1. hexagonal Co$_{4}$PdCu (space group P$\bar{6}$, no. 174): PBEsol+DMFT maximum PM-phase persistent d-shell moment 1.164 μB, highest instantaneous on-site magnetic moment of the d electrons 1.712 μB, m*/m$_{band}$ 3.019
2. InGaS3 (space group R3m): SevenNet-l3i5 (machine-learned potential) (remark: doubtful: it includes the strain energy of another functional's geometry) E$_{form}$ -0.48 eV per atom
3. cubic Ta$_{7}$Ir (space group Im$\bar{3}$m, no. 229): DFT-PBEsol (remark: without LO-TO splitting) ω$_{max}$(Γ) 191 cm⁻¹
4. trigonal LaIrCoO$_{6}$ (space group P312, no. 149), under 4 GPa: DFT-r2SCAN magnetic moment 0.33 μB per atom
5. ilmenite-type zinc metatitanate, (0001) biaxial strain, ε = +2%: DFT-r2SCAN calculated energy gap 3.42 eV; vs experimental value: unstrained ZnTiO3 (R-3): band gap 3.1 eV
6. orthorhombic scandium(III) sulfide (space group Fddd, no. 70), +0.8% [001] uniaxial strain: DFT-PBEsol (remark: doubtful) m$_{e}$* 0.41 m_0
7. cubic TiRhPdGa (space group F$\bar{4}$3m, no. 216): DFT-r2SCAN (remark: doubtful: the cell is unstable against strain in DFT) C11 164.2 GPa, C12 207.1 GPa, C44 76.70 GPa
8. GaNbO4 (space group Pnc2): DFT (LDA) (remark: doubtful: it includes the strain energy of another functional's geometry) E$_{form}$ -2.69 eV per atom
9. monoclinic Ti$_{3}$PtSi$_{4}$ (space group Pm, no. 6): DFT-r2SCAN lattice constant a 4.922 Å, lattice constant b 3.712 Å, unit-cell edge length c 6.460 Å, calculated density 6.347 g/cm³, ⟨d$_{NN}$⟩ 2.465 Å, lattice angle β of the conventional cell 91.15 degrees
10. Ga2CS (space group I-42d), on the lattice of Al2CS: DFT-HSE06 calculated minimum direct band gap 2.473 eV, orientationally averaged effective hole mass (harmonic average) 0.357 m_0
11. MnNi2Zn (space group R-3m), on the lattice of MnIr2Zn: DFT-PBEsol mean density of states in a window of roughly ±0.4 eV centred on E$_{F}$ 0.702 states/eV per atom, largest local magnetic moment (spin contribution) 3.604 μB
12. cubic Pb$_{2}$FeNbO$_{6}$ (space group Fm$\bar{3}$m, no. 225), +2.4% [110] uniaxial strain: DFT-r2SCAN (remark: not the ground state) magnetic moment 0.50 μB per atom
13. hexagonal MgHf$_{4}$InC$_{2}$ (space group P$\bar{6}$m2, no. 187): DFT-PBEsol E$_{form}$ -0.65 eV per atom
14. triclinic Cu$_{2}$CdGeSe$_{2}$Te$_{2}$ (space group P1, no. 1), P1 atomic arrangement with 67% mixed pairs: DFT-PBEsol energy relative to the C2 ordering 12.98 meV per atom
15. orthorhombic carbon diselenide (space group Cmce, no. 64): DFT-r2SCAN orientationally averaged effective hole mass (harmonic average) 1.075 m_0
16. cobalt platinum zirconium silicide (CoPtZrSi2) (space group F222, #22): DFT-HSE06 mean density of states in a window of roughly ±0.4 eV centred on E$_{F}$ 0.355 states/eV per atom
17. rhombohedral HgBe$_{4}$SSe$_{4}$ (space group R3m, no. 160): DFT-HSE06 lattice constant a 3.707 Å, unit-cell edge length c 46.74 Å, calculated density 5.234 g/cm³, ⟨d$_{NN}$⟩ 2.224 Å
18. trigonal BaSr$_{2}$Ti$_{3}$O$_{9}$ (space group P$\bar{3}$m1, no. 164), under uniaxial strain of +2.4% in the [11$\bar{2}$0] direction, other dimensions fixed: DFT-r2SCAN (remark: doubtful: the result may have an error that comes from the set-up or the analysis) m$_{e}$* 0.63 m_0
19. α-mercury sulfide, applied [1$\bar{1}$00]–[11$\bar{2}$0] shear of +3%: MS0 orientationally averaged effective hole mass (harmonic average) 1.101 m_0
20. CS2 (space group Pbcn), at 0.5 GPa: optB88-vdW calculated minimum direct band gap 2.517 eV
21. TaTiNbW4Cr (space group Cm): HSE12s mean density of states in a window of roughly ±0.4 eV centred on E$_{F}$ 0.720 states/eV per atom
22. cubic WIrCoCu (space group F$\bar{4}$3m, no. 216), under 6 GPa: r2SCAN-L mean density of states in a window of roughly ±0.2 eV centred on E$_{F}$ 0.491 states/eV per atom, ⟨v$_{F}$⟩ 3.099 10⁵ m/s, spin polarization near E$_{F}$ 76.78 %, largest local magnetic moment (spin contribution) 1.088 μB
23. trigonal NaBa$_{3}$Ta$_{2}$O$_{9}$ (space group P$\bar{3}$m1, no. 164): DFT-r2SCAN E$_{form}$ -3.00 eV per atom
24. orthorhombic BaZnGa$_{2}$Ge (space group F222, no. 22), F222-ordered: optB88-vdW calculated energy gap 0.00 eV
25. orthorhombic Pt$_{3}$Ag$_{5}$ (space group Cmmm, no. 65): DFT-r2SCAN lattice constant a 7.963 Å, lattice constant b 8.276 Å, unit-cell edge length c 3.979 Å, calculated density 14.24 g/cm³, ⟨d$_{NN}$⟩ 2.800 Å, smallest first-neighbour distance of platinum 2.764 Å
26. orthorhombic AuCu$_{4}$Mg$_{3}$Zn (space group Fmm2, no. 42): DFT-r2SCAN E$_{form}$ -0.12 eV per atom
27. rhombohedral ordered HgSe$_{0.8}$Te$_{0.2}$ (space group R3m, no. 160), biaxially strained by +3% in the (0001) plane, cell otherwise fixed: AM05 E$_{strain}$ 17.85 meV per atom, average in-plane stress (σ$_{xx}$ + σ$_{yy}$)/2 (tensile > 0) 2.802 GPa
28. simple hexagonal silicon, P6/mmm before relaxation: r2SCAN+D4 mean density of states in a window of roughly ±0.4 eV centred on E$_{F}$ 0.347 states/eV per atom
29. trigonal Zr$_{3}$Co$_{2}$NiSi$_{3}$ (space group P3m1, no. 156): MACE-MPA-0 (machine-learned potential) E$_{form}$ -0.36 eV per atom
30. orthorhombic ZnGaF$_{5}$ (space group Immm, no. 71), +1.5% [100] uniaxial strain: DFT-r2SCAN m$_{e}$* 0.45 m_0
31. orthorhombic ordered In$_{2}$Se$_{0.5}$S$_{0.5}$ (space group Amm2, no. 38), (001) biaxial strain, ε = +0.5%: DFT-HSE06 volume per atom 26.2 Å³ per atom
32. orthorhombic SrPb$_{3}$V$_{2}$O$_{8}$ (space group Amm2, no. 38): DFT-r2SCAN calculated density 8.286 g/cm³, ⟨d$_{NN}$⟩ 2.114 Å, lattice constant a 5.377 Å, lattice constant b 5.377 Å, unit-cell edge length c 13.02 Å, mean bond length between the Pb site and its 9 nearest neighbours 2.697 Å